Calculations on AlIrCl6 (space group C2) with r2SCAN+rVV10 yield a calculated band gap of 2.5 eV.